First-principles data

monoclinic Y8Si24O (Pm), spin polarisation off by r²SCAN => average volume per atom 17.4 A^3/atom
hexagonal copper indium silicide Cu72InSi23 (P-6m2), spin polarisation off by r²SCAN => average volume per atom 11.7 A^3/atom